DFT results

tetragonal NbCu₂ in I4/mmm was studied in BEEF-vdW, where its θD^el equals 333.3 K.
Within PET-OMat-S (machine-learned potential), orthorhombic Ga₃Al₂P₃Sb₂ in Imm2 is found to have a θD^el of 346.2 K.